{"formula": "C4H5ON2I", "sg": "P-1", "case": "holes", "xc": "HSE06 + SOC", "thermopower at room temperature for a doping level of 1e+18 cm⁻³ [μV/K]": 645, "thermopower at room temperature for a doping level of 1e+19 cm⁻³ [μV/K]": 447, "thermopower at room temperature for a doping level of 1e+20 cm⁻³ [μV/K]": 253, "thermopower at room temperature for a doping level of 1e+21 cm⁻³ [μV/K]": 84}
{"formula": "IrSbP", "sg": "P2_1/c, no. 14", "case": "hole transport", "xc": "r2SCAN + SOC", "remark": "The undoped crystal's own electrons and holes change the coefficient by 10 μV/K or more up to 10¹⁸ per cm³ at 900 K, and the second set's often at heavier doping and lower temperature too. Those values hang on the gap, and on giving electrons and holes the same relaxation time. r2SCAN usually makes a gap too narrow. HSE06 gives these bands a gap of 1.39 eV", "thermopower at room temperature for a doping level of 1e+18 cm⁻³ [μV/K]": 508, "thermopower at room temperature for a doping level of 1e+19 cm⁻³ [μV/K]": 318, "thermopower at room temperature for a doping level of 1e+20 cm⁻³ [μV/K]": 163, "thermopower at room temperature for a doping level of 1e+21 cm⁻³ [μV/K]": 49}
{"formula": "Mg3In2S6", "sg": "R3, no. 146", "case": "conduction electrons", "xc": "HSE06 + SOC", "thermopower at room temperature for a doping level of 1e+18 cm⁻³ [μV/K]": -331, "thermopower at room temperature for a doping level of 1e+19 cm⁻³ [μV/K]": -150, "thermopower at room temperature for a doping level of 1e+20 cm⁻³ [μV/K]": -41}
{"formula": "indium(III) chloride", "sg": "C2/m, no. 12", "case": "conduction electrons", "xc": "r2SCAN + SOC", "thermopower at room temperature for a doping level of 1e+18 cm⁻³ [μV/K]": -416, "thermopower at room temperature for a doping level of 1e+19 cm⁻³ [μV/K]": -225, "thermopower at room temperature for a doping level of 1e+20 cm⁻³ [μV/K]": -77, "thermopower at room temperature for a doping level of 1e+21 cm⁻³ [μV/K]": -50}
{"formula": "rubidium hexafluoronickelate(IV)", "sg": "Fm-3m, no. 225", "case": "conduction electrons", "xc": "HSE06 + SOC", "thermopower at room temperature for a doping level of 1e+18 cm⁻³ [μV/K]": -728, "thermopower at room temperature for a doping level of 1e+19 cm⁻³ [μV/K]": -529, "thermopower at room temperature for a doping level of 1e+20 cm⁻³ [μV/K]": -333, "thermopower at room temperature for a doping level of 1e+21 cm⁻³ [μV/K]": -150}
{"formula": "Bi3W2SbO12", "sg": "P1, no. 1", "case": "conduction electrons", "xc": "r2SCAN + SOC", "thermopower at room temperature for a doping level of 1e+18 cm⁻³ [μV/K]": -537, "thermopower at room temperature for a doping level of 1e+19 cm⁻³ [μV/K]": -340, "thermopower at room temperature for a doping level of 1e+20 cm⁻³ [μV/K]": -152, "thermopower at room temperature for a doping level of 1e+21 cm⁻³ [μV/K]": -37}
{"formula": "paraelectric hexagonal YGaO3", "case": "conduction electrons", "xc": "HSE06 + SOC", "thermopower at room temperature for a doping level of 1e+18 cm⁻³ [μV/K]": -365, "thermopower at room temperature for a doping level of 1e+19 cm⁻³ [μV/K]": -177, "thermopower at room temperature for a doping level of 1e+20 cm⁻³ [μV/K]": -53}
{"formula": "HfSnS3", "sg": "Pnma, no. 62", "case": "hole transport", "xc": "HSE06 + SOC", "thermopower at room temperature for a doping level of 1e+18 cm⁻³ [μV/K]": 493, "thermopower at room temperature for a doping level of 1e+19 cm⁻³ [μV/K]": 297, "thermopower at room temperature for a doping level of 1e+20 cm⁻³ [μV/K]": 121, "thermopower at room temperature for a doping level of 1e+21 cm⁻³ [μV/K]": 30}
{"formula": "TbRuAsO", "sg": "P4/nmm, no. 129", "case": "conduction electrons", "xc": "HSE06", "thermopower at room temperature for a doping level of 1e+18 cm⁻³ [μV/K]": 2, "thermopower at room temperature for a doping level of 1e+19 cm⁻³ [μV/K]": 2, "thermopower at room temperature for a doping level of 1e+20 cm⁻³ [μV/K]": 3, "thermopower at room temperature for a doping level of 1e+21 cm⁻³ [μV/K]": 3}
{"formula": "AgRh(SO4)2", "sg": "C2/m, no. 12", "case": "conduction electrons", "xc": "HSE06 + SOC", "thermopower at room temperature for a doping level of 1e+18 cm⁻³ [μV/K]": -720, "thermopower at room temperature for a doping level of 1e+19 cm⁻³ [μV/K]": -521, "thermopower at room temperature for a doping level of 1e+20 cm⁻³ [μV/K]": -324, "thermopower at room temperature for a doping level of 1e+21 cm⁻³ [μV/K]": -132}
{"formula": "In2GeTe", "sg": "I-42d, no. 122", "case": "hole transport", "xc": "r2SCAN + SOC", "remark": "The undoped crystal's own electrons and holes change the coefficient by 10 μV/K or more up to 10¹⁸ per cm³ at 300 K, up to 10¹⁹ at 600 K and up to 10¹⁹ at 900 K, and the second set's often at heavier doping and lower temperature too. Those values, of which some even have their sign reversed, hang on the gap, and on giving electrons and holes the same relaxation time. r2SCAN usually makes a gap too narrow. HSE06 gives these bands a gap of 0.36 eV", "thermopower at room temperature for a doping level of 1e+18 cm⁻³ [μV/K]": 317, "thermopower at room temperature for a doping level of 1e+19 cm⁻³ [μV/K]": 225, "thermopower at room temperature for a doping level of 1e+20 cm⁻³ [μV/K]": 102, "thermopower at room temperature for a doping level of 1e+21 cm⁻³ [μV/K]": 37}
{"formula": "Tl3VO4", "sg": "Imm2", "case": "electrons", "xc": "HSE06 + SOC", "thermopower at room temperature for a doping level of 1e+18 cm⁻³ [μV/K]": -602, "thermopower at room temperature for a doping level of 1e+19 cm⁻³ [μV/K]": -406, "thermopower at room temperature for a doping level of 1e+20 cm⁻³ [μV/K]": -227, "thermopower at room temperature for a doping level of 1e+21 cm⁻³ [μV/K]": -91}
{"formula": "cubic sodium antimonide", "sg": "Fm-3m, no. 225", "case": "hole transport", "xc": "HSE06 + SOC", "thermopower at room temperature for a doping level of 1e+18 cm⁻³ [μV/K]": 544, "thermopower at room temperature for a doping level of 1e+19 cm⁻³ [μV/K]": 347, "thermopower at room temperature for a doping level of 1e+20 cm⁻³ [μV/K]": 167, "thermopower at room temperature for a doping level of 1e+21 cm⁻³ [μV/K]": 59}
{"formula": "Ca2Ga2Se2S3", "sg": "P-3m1, no. 164", "case": "hole transport", "xc": "r2SCAN + SOC", "thermopower at room temperature for a doping level of 1e+18 cm⁻³ [μV/K]": 531, "thermopower at room temperature for a doping level of 1e+19 cm⁻³ [μV/K]": 336, "thermopower at room temperature for a doping level of 1e+20 cm⁻³ [μV/K]": 165, "thermopower at room temperature for a doping level of 1e+21 cm⁻³ [μV/K]": 36}
{"formula": "Ba2SrCaSe4", "sg": "P2/m", "case": "holes", "xc": "r2SCAN + SOC", "thermopower at room temperature for a doping level of 1e+18 cm⁻³ [μV/K]": 500, "thermopower at room temperature for a doping level of 1e+19 cm⁻³ [μV/K]": 307, "thermopower at room temperature for a doping level of 1e+20 cm⁻³ [μV/K]": 140, "thermopower at room temperature for a doping level of 1e+21 cm⁻³ [μV/K]": 46}
{"formula": "BaHfN2", "sg": "P4/nmm", "case": "electrons", "xc": "HSE06 + SOC", "thermopower at room temperature for a doping level of 1e+18 cm⁻³ [μV/K]": -456, "thermopower at room temperature for a doping level of 1e+19 cm⁻³ [μV/K]": -258, "thermopower at room temperature for a doping level of 1e+20 cm⁻³ [μV/K]": -75, "thermopower at room temperature for a doping level of 1e+21 cm⁻³ [μV/K]": -31}